Simulation summary

| Crystal | Space group | System | Method | Remark | Result |
|---|---|---|---|---|---|
| monoclinic Mn<sub>2</sub>Pd<sub>3</sub>Au<sub>6</sub>(100) slab | C2/m, #12 | 8.6 Å film | LDA | - | magnetization M 0.8 μB per atom |
| tetragonal PtAuAgZn | P4mm, #99 | - | r2SCAN+SOC | doubtful: it includes the strain energy of another functional's geometry | formation enthalpy -0.3 eV/atom |
| rhombohedral CdHg<sub>3</sub>S<sub>2</sub>Te<sub>2</sub>(11-20) slab | R3m, #160 | 10.9 Å film | LDA | - | calculated lowest direct band-gap energy E<sub>dir</sub> 0.528 eV |
| Ta5W4Pt | P4/mmm | (110) surface, 6.9 Å film | r²SCAN | - | calculated electronic band gap 0.0 eV |
| YNiGe2 | Cmcm | (100) surface, 6.1 Å film | HSE06 | - | calculated electronic band gap 0.0 eV |
| KNaCd2Sb2 | P-3m1 | (11-20) surface, 9.6 Å film | HSE06 | - | electron affinity χ 2.9 eV |
| Th5Pb4 | P63/mcm | Cd substituting for Pb (8-fold site), 1 in 16 | PBEsol | - | N(E) within ~0.4 eV of E<sub>F</sub> 0.906 states/eV per atom |
| SrCuF4 | I4/mcm | Cl substituting for F, 1 in 16 | r²SCAN | - | cell parameter a 5.741 Å; c-axis length 10.68 Å; d<sub>avg</sub> (doped site to nearest atom) 2.191 Å; atomic volume change ΔΩ/Ω<sub>0</sub> 3.582 % |
| KHBr2 | I4/mcm | (100) surface, 3.6 Å film | HISS+SOC | doubtful: it includes the strain energy of another functional's geometry | surface formation energy 0.1 J/m² |
| ZnPbSe2 | P4/mmm | - | EV93 | - | 589 nm reflectivity 55.92 %; extinction coefficient at 589 nm 3.269; refractive index n (λ = 193 nm) 1.105; extinction coefficient at 193 nm 1.660 |
| orthorhombic Pt<sub>2</sub>PdGe | Fmmm, #69 | Cu<sub>Pt</sub> defect (13-fold site), 1 in 16 | r²SCAN | - | cell parameter a 7.667 Å; length of lattice vector b 7.759 Å; c-axis length 8.068 Å; mean dopant–neighbour distance over the 13 closest atoms 2.784 Å; atomic volume change ΔΩ/Ω<sub>0</sub> -0.660 % |
| TiTaMo2 | P4/mmm | - | r2SCAN+SOC | - | N(E) within ~0.4 eV of E<sub>F</sub> 1.177 states/eV per atom |
| monoclinic RuBiAs(010) slab | P2<sub>1</sub>/c, #14 | 6.4 Å film | HSE06 | doubtful: it includes the strain energy of another functional's geometry | surface formation energy 0.9 J/m² |
| monoclinic VPt<sub>3</sub>(001) slab | P2<sub>1</sub>/m, #11 | 8.9 Å film | r²SCAN | doubtful | nearest-neighbor distance averaged over all atoms 2.642 Å; film thickness t from the outermost nuclear positions 6.792 Å; shortest interatomic distance 2.612 Å |
| orthorhombic Hf<sub>2</sub>WTiO<sub>8</sub> | Immm, #71 | - | r²SCAN | doubtful | N(E) within ~0.4 eV of E<sub>F</sub> 0.264 states/eV per atom; spin polarization near the Fermi level 76.10 % |
| tetragonal Np<sub>2</sub>Se<sub>5</sub> | P4<sub>2</sub>/nmc, #137 | - | r²SCAN | - | N(E) within ~0.4 eV of E<sub>F</sub> 0.628 states/eV per atom; spin polarization near the Fermi level 79.10 % |
| monoclinic ScNiF<sub>5</sub> | C2/c, #15 | neutral He<sub>i</sub> defect, 28-atom cell | HSE06 | not the ground state | calculated largest gap near E<sub>F</sub> 6.055 eV; calculated occupied-unoccupied gap 6.055 eV; net spin magnetisation per cell 8 μB; maximum atom-resolved spin moment 1.801 μB |
| tetragonal BaPtSn<sub>3</sub> | I4mm, #107 | - | PBEsol | - | N(E) within ~0.4 eV of E<sub>F</sub> 0.337 states/eV per atom |
| ScAu | - | thin film exposing the (110) face, about 14 Å thick | optB88-vdW | - | work function 3.3 eV |
| hexagonal ScZrIn | P6<sub>3</sub>/mmc, #194 | Pb<sub>In</sub> defect, 1 in 12 | r²SCAN | doubtful: the cells may differ in a second way, such as a distortion that only some of them made, so their differences needn't come from the stated change | mean dopant–neighbour distance over the 11 closest atoms 3.188 Å |
| tetragonal Hf<sub>4</sub>MoPd(101) slab | P4/mmm, #123 | 9.4 Å film | HSE06 | - | N(E) within ~0.2 eV of E<sub>F</sub> 0.876 states/eV per atom |
| orthorhombic CaRuGa<sub>2</sub>(100) slab | Pnma, #62 | 11.0 Å film | HSE06 | doubtful | work function 4.1 eV |
| tetragonal Ca<sub>2</sub>IrCuN | P4/mmm, #123 | Sb<sub>Ir</sub> defect, 1 in 6 | r2SCAN-L | doubtful: it includes the strain energy of another functional's geometry | energy of substitution 1.6 eV |
| tetragonal Ba<sub>2</sub>RhPdGa | P4/nmm, #129 | neutral Pd<sub>Ga</sub> defect, 30-atom cell | r²SCAN | - | mean outward displacement of first-shell atoms from the defect site -0.124 Å; maximum host-atom displacement Δr<sub>max</sub> 0.157 Å |